DFT results

Calculations on the (11-20) face of L11 PtAg (8.3 Å slab) with GGA-PBEsol yield an avg. NN distance rNN of 2.692 angstrom, a height difference between the highest and lowest nuclei in the film of 7.106 angstrom and a min. internuclear distance of 2.603 angstrom. Calculations on a (001)-oriented film of Co (around 10 angstroms thick, outermost cobalt swapped out for iridium) with GGA-PBEsol yield an avg. NN distance rNN of 2.446 angstrom, a height difference Δz between the highest and lowest atoms of 8.993 angstrom and a nearest-neighbour separation between a substitutional atom and the host film of 2.567 angstrom. With GGA-PBE, we obtain for the (001) face of rock-salt ScSb in Fm-3m (17.7 Å slab) an avg. NN distance rNN of 2.908 angstrom, a height difference between the highest and lowest nuclei in the film of 14.99 angstrom and a min. internuclear distance of 2.844 angstrom. Calculations on the (100) face of TaWSi4 in Cmmm (6.9 Å slab) with GGA-PBEsol yield an avg. NN distance rNN of 2.567 angstrom, a height difference between the highest and lowest nuclei in the film of 4.743 angstrom and a min. internuclear distance of 2.487 angstrom. Calculations on the (11-20) surface of Zr2CN in R-3m (9.8 Å film) with r²SCAN yield an avg. NN distance rNN of 2.226 angstrom, a height difference between the highest and lowest nuclei in the film of 8.155 angstrom and a min. internuclear distance of 2.169 angstrom. With GGA-PBE, we obtain for a (010)-oriented film of BaScGeSi (slab thickness of about 8 Å, indexed in the ordered cell, Ge atoms nearest the surface replaced with Sn) an avg. NN distance rNN of 2.773 angstrom, a height difference Δz between the highest and lowest atoms of 6.886 angstrom and a nearest-neighbour separation between a substitutional atom and the host film of 2.639 angstrom. With GGA-PBEsol, we obtain for the (110) face of TiTaSi4 in F222 (8.3 Å slab) an avg. NN distance rNN of 2.503 angstrom, a height difference between the highest and lowest nuclei in the film of 7.237 angstrom and a min. internuclear distance of 2.461 angstrom. With GGA-PBE, we obtain for the (11-20) surface of RhCo in P-6m2 (8.0 Å film) an avg. NN distance rNN of 2.485 angstrom, a height difference between the highest and lowest nuclei in the film of 6.644 angstrom and a min. internuclear distance of 2.413 angstrom. With GGA-PBEsol, we obtain for a (110)-oriented film of YNbPd (around 9 angstroms thick, outermost palladium swapped out for nickel) an avg. NN distance rNN of 2.668 angstrom, a height difference Δz between the highest and lowest atoms of 7.333 angstrom and a nearest-neighbour separation between a substitutional atom and the host film of 2.486 angstrom. Calculations on a 2D sheet of Mo3Se4S2 with GGA-PBE yield an avg. NN distance rNN of 2.469 angstrom, a height difference Δz between the highest and lowest atoms of 3.443 angstrom, a lattice constant a of 5.666 angstrom, an average nearest-neighbor distance around Se (CN = 3) of 2.545 angstrom and an average nearest-neighbor distance around S (CN = 3) of 2.407 angstrom. Calculations on a 2D sheet of NbSe2 in P6_3/mmc (4-layer) with PBE+D3(BJ) yield an avg. NN distance rNN of 2.594 angstrom, a height difference Δz between the highest and lowest atoms of 21.62 angstrom and an average interlayer spacing of 6.080 angstrom. Calculations on the (11-20) face of TiNb2MoN4 in P-6m2 (5.8 Å slab) with GGA-PBE yield an avg. NN distance rNN of 2.057 angstrom, a height difference between the highest and lowest nuclei in the film of 4.130 angstrom and a min. internuclear distance of 1.954 angstrom. Calculations on the (110) face of LaAu in Pm-3m (21.0 Å slab) with GGA-PBEsol yield an avg. NN distance rNN of 3.093 angstrom, a height difference between the highest and lowest nuclei in the film of 18.63 angstrom and a min. internuclear distance of 3.043 angstrom. With GGA-PBE, we obtain for the (10-10) face of wurtzite BP (8.3 Å slab) an avg. NN distance rNN of 1.909 angstrom, a height difference between the highest and lowest nuclei in the film of 6.503 angstrom and a min. internuclear distance of 1.835 angstrom. With GGA-PBEsol, we obtain for the (11-20) surface of InScNP in R3m (5.6 Å film) an avg. NN distance rNN of 2.155 angstrom, a height difference between the highest and lowest nuclei in the film of 4.647 angstrom and a min. internuclear distance of 1.952 angstrom. Calculations on the (100) face of In6Al in C2/m (5.8 Å slab) with GGA-PBE yield an avg. NN distance rNN of 3.132 angstrom, a height difference between the highest and lowest nuclei in the film of 4.544 angstrom and a min. internuclear distance of 3.087 angstrom. Calculations on the (010) face of MoO2-type TcO2 (9.5 Å slab) with GGA-PBEsol yield an avg. NN distance rNN of 1.915 angstrom, a height difference between the highest and lowest nuclei in the film of 9.286 angstrom and a min. internuclear distance of 1.841 angstrom. With GGA-PBEsol, we obtain for the (110) face of cubic ZnS (11.4 Å slab) an avg. NN distance rNN of 2.279 angstrom, a height difference between the highest and lowest nuclei in the film of 9.778 angstrom and a min. internuclear distance of 2.246 angstrom. With GGA-PBEsol, we obtain for the (110) face of SnSi2 in I4/mmm (4.7 Å slab) an avg. NN distance rNN of 2.608 angstrom, a height difference between the highest and lowest nuclei in the film of 2.359 angstrom and a min. internuclear distance of 2.414 angstrom. Calculations on the (110) face of InSb (9.2 Å slab) with GGA-PBEsol yield an avg. NN distance rNN of 2.811 angstrom, a height difference between the highest and lowest nuclei in the film of 7.554 angstrom and a min. internuclear distance of 2.799 angstrom. With r²SCAN, we obtain for the (100) face of KMgBi in P4/nmm (9.7 Å slab) an avg. NN distance rNN of 3.114 angstrom, a height difference between the highest and lowest nuclei in the film of 7.537 angstrom and a min. internuclear distance of 2.826 angstrom. With GGA-PBEsol, we obtain for the (100) face of In2BSb3 in Imm2 (6.3 Å slab) an avg. NN distance rNN of 2.458 angstrom, a height difference between the highest and lowest nuclei in the film of 4.906 angstrom and a min. internuclear distance of 2.237 angstrom. Calculations on the (100) face of FeB-type TiSi (9.8 Å slab) with GGA-PBE yield an avg. NN distance rNN of 2.462 angstrom, a height difference between the highest and lowest nuclei in the film of 8.158 angstrom and a min. internuclear distance of 2.383 angstrom. With r²SCAN, we obtain for the (11-20) face of MgZr in R-3m (9.1 Å slab) an avg. NN distance rNN of 2.958 angstrom, a height difference between the highest and lowest nuclei in the film of 7.638 angstrom and a min. internuclear distance of 2.852 angstrom.